| crystal | case | functional | remark | result |
|---|---|---|---|---|
| amorphous Ga-Zn oxide (Ga:Zn = 5:1) | Ga atom (bonded to 4 O at 1.80 to 1.90 Å), defect-free, quenched sample 7 | r²SCAN with semicore states | such values missed their lab check; a learned potential made the glass | quadrupole coupling C_Q of ⁷¹Ga 17.9 MHz |
| amorphous Ga2O3 | Ga atom (neighbours O at 1.81, 1.87 and 1.90 Å; H at 1.59 Å; nearest metal Ga at 3.12 Å; 1.59 Å from the defect) at an O vacancy holding one H (charge +1; as H on metal; the missing O was bonded to 3 Ga; nearest metals Ga at 2.0 Å, Ga at 2.0 Å, Ga at 2.2 Å, Ga at 3.1 Å and Ga at 3.3 Å) | r²SCAN | such values missed their lab check; a learned potential made the glass | quadrupole coupling C_Q of ⁷¹Ga -16.6 MHz; field-gradient asymmetry η 0.85 |
| a-InGaO (In:Ga = 1:5) | Ga atom (with a share of the trapped electrons; neighbours O at 1.89, 2.05 and 2.08 Å; H at 2.08 Å; nearest metal Ga at 2.77 Å; 1.44 Å from the defect) at an O vacancy holding one H (charge -1; as H on metal; the missing O was bonded to 4 Ga; nearest metals Ga at 1.4 Å, Ga at 1.8 Å, Ga at 2.3 Å, Ga at 2.5 Å and Ga at 3.3 Å) | r²SCAN | such values missed their lab check; a learned potential made the glass; it may ionize in a larger cell; metals trap two of the electrons, and in HSE06 such forms are almost never as stable as charge +1 | quadrupole coupling C_Q of ⁷¹Ga -27.9 MHz; field-gradient asymmetry η 0.78 |
| a-InGaO (In:Ga = 1:2) | Ga atom (bonded to 4 O; 3.93 Å from the defect) at an O vacancy holding one H (charge -1; as H on metal; the missing O was bonded to 1 In and 2 Ga; nearest metals Ga at 1.5 Å, In at 1.6 Å, Ga at 2.3 Å, Ga at 3.3 Å and In at 3.4 Å) | r²SCAN | such values missed their lab check; a learned potential made the glass; metals trap two of the electrons, and in HSE06 such forms are almost never as stable as charge +1 | quadrupole coupling C_Q of ⁷¹Ga -14.2 MHz; field-gradient asymmetry η 0.23 |
| amorphous indium gallium zinc oxide with an atomic ratio of In:Ga:Zn = 2:1:2 | Ga atom (bonded to 4 O and 1 H; to 5 O without the defect; 1.56 Å from the defect) at an O vacancy holding one H (charge -1; as H on metal; the missing O was bonded to 2 In and 1 Ga; nearest metals Ga at 1.6 Å, In at 1.6 Å, In at 2.8 Å, Ga at 3.2 Å and Zn at 3.5 Å) | r²SCAN | such values missed their lab check; a learned potential made the glass; it may ionize in a larger cell; metals trap two of the electrons, and in HSE06 such forms are almost never as stable as charge +1 | quadrupole coupling C_Q of ⁷¹Ga 14.8 MHz; field-gradient asymmetry η 0.56 |
| amorphous Ga-Zn oxide (Ga:Zn = 2:1) | Ga atom (bonded to 4 O; 3.11 Å from the defect) at interstitial H (charge -1; as a hydroxyl; nearest metals Ga at 2.4 Å, Zn at 2.5 Å, Zn at 3.1 Å, Ga at 3.1 Å and Zn at 3.2 Å) | r²SCAN | such values missed their lab check; a learned potential made the glass; it may ionize in a larger cell; metals trap two of the electrons; the sign means little, as η is near 1 | quadrupole coupling C_Q of ⁷¹Ga -20.4 MHz; field-gradient asymmetry η 0.90 |
| amorphous In-Ga oxide (In:Ga = 2:1) | Ga atom (bonded to 5 O at 1.85 to 2.26 Å), defect-free, quenched sample 5 | r²SCAN with semicore states | such values missed their lab check; a learned potential made the glass | quadrupole coupling C_Q of ⁷¹Ga 15.8 MHz |
| a-GaZnO (Ga:Zn = 1:1) | Ga atom (bonded to 4 O at 1.79 to 1.93 Å), melt-quench model no. 4, without defects | LAK on r²SCAN geometries | such values missed their lab check; a learned potential made the glass | quadrupole coupling C_Q of ⁷¹Ga -25.6 MHz |
| amorphous indium gallium zinc oxide with an atomic ratio of In:Ga:Zn = 1:2:1 | Ga atom (bonded to 5 O; to 6 O without the defect; 2.77 Å from the defect) at interstitial H (charge +1; as a hydroxyl; nearest metals Ga at 2.4 Å, Ga at 2.8 Å, Ga at 2.8 Å, Zn at 2.8 Å and Ga at 2.9 Å) | r²SCAN | such values missed their lab check; a learned potential made the glass; includes a lasting rearrangement of the glass | quadrupole coupling C_Q of ⁷¹Ga 15.4 MHz; field-gradient asymmetry η 0.57 |
| amorphous indium gallium zinc oxide with an atomic ratio of In:Ga:Zn = 2:3:1 | Ga atom (bonded to 4 O; 3.91 Å from the defect) at interstitial H (charge +1; as a hydroxyl; nearest metals Ga at 2.3 Å, Ga at 2.5 Å, Ga at 2.5 Å, Ga at 2.9 Å and Zn at 3.0 Å) | HSE06 on r²SCAN geometries | such values missed their lab check; a learned potential made the glass; includes a lasting rearrangement of the glass | quadrupole coupling C_Q of ⁷¹Ga -17.2 MHz |
| amorphous indium gallium zinc oxide with an atomic ratio of In:Ga:Zn = 3:2:1 | Ga atom (bonded to 5 O; 2.55 Å from the defect) at an O vacancy holding one H (charge +1; as H on metal; the missing O was bonded to 1 In, 1 Ga and 2 Zn; nearest metals In at 2.0 Å, Zn at 2.1 Å, Zn at 2.3 Å, Ga at 2.5 Å and In at 3.6 Å) | r²SCAN | such values missed their lab check; a learned potential made the glass; includes a lasting rearrangement of the glass | quadrupole coupling C_Q of ⁷¹Ga -14.6 MHz; field-gradient asymmetry η 0.36 |
| amorphous indium gallium zinc oxide with an atomic ratio of In:Ga:Zn = 1:1:4 | Ga atom (bonded to 4 O; 3.49 Å from the defect) at an O vacancy (charge 0; the missing O was bonded to 3 Zn; nearest metals Zn at 1.6 Å, Zn at 1.7 Å, Zn at 2.1 Å, Zn at 3.0 Å and Zn at 3.0 Å) | HSE06 on r²SCAN geometries | such values missed their lab check; a learned potential made the glass | quadrupole coupling C_Q of ⁷¹Ga -12.5 MHz |
| a-GaZnO (Ga:Zn = 1:2) | Ga atom (bonded to 4 O; 2.78 Å from the defect) at interstitial H (charge -1; as a hydroxyl; nearest metals Ga at 2.5 Å, Zn at 2.6 Å, Zn at 2.7 Å, Zn at 2.8 Å and Ga at 2.8 Å) | HSE06 on r²SCAN geometries | such values missed their lab check; a learned potential made the glass; metals trap two of the electrons, and in HSE06 such forms are almost never as stable as charge +1; the sign means little, as η is near 1 | quadrupole coupling C_Q of ⁷¹Ga 19.5 MHz |
| a-GaZnO (Ga:Zn = 1:5) | Ga atom (bonded to 4 O; 3.97 Å from the defect) at interstitial H (charge -1; as a hydroxyl; nearest metals Zn at 2.5 Å, Zn at 2.6 Å, Zn at 2.7 Å, Zn at 2.8 Å and Zn at 2.9 Å) | LAK on r²SCAN geometries | such values missed their lab check; a learned potential made the glass; metals trap two of the electrons, and in HSE06 such forms are almost never as stable as charge +1; includes a lasting rearrangement of the glass | quadrupole coupling C_Q of ⁷¹Ga 20.3 MHz |
| amorphous indium gallium zinc oxide with an atomic ratio of In:Ga:Zn = 10:1:1 | Ga atom (bonded to 4 O at 1.81 to 1.87 Å), melt-quench model no. 5, without defects | r²SCAN with semicore states | such values missed their lab check; a learned potential made the glass | quadrupole coupling C_Q of ⁷¹Ga -9.2 MHz |
| amorphous indium gallium zinc oxide with an atomic ratio of In:Ga:Zn = 4:1:1 | Ga atom (bonded to 4 O; 2.99 Å from the defect) at an O vacancy holding two H (charge +2; as one H on metal and a hydroxyl; the missing O was bonded to 4 In; nearest metals In at 2.1 Å, In at 2.3 Å, In at 2.5 Å, In at 2.6 Å and Ga at 3.3 Å) | LAK on r²SCAN geometries | such values missed their lab check; a learned potential made the glass | quadrupole coupling C_Q of ⁷¹Ga 11.9 MHz |